DFT results

1. gaseous CF3I, name: trifluoroiodomethane: r²SCAN-D4//ωB97X-D3(BJ) (remark: this method's mean absolute error is over its lab check's limit) vertical ionization energy 10.36 eV
2. gaseous WO(OMe), name: methoxooxotungsten: PBE0-D3(BJ)//ωB97X-D3(BJ) (remark: not checked against measurements) vertical ionization energy 8.54 eV, vertical EA 1.17 eV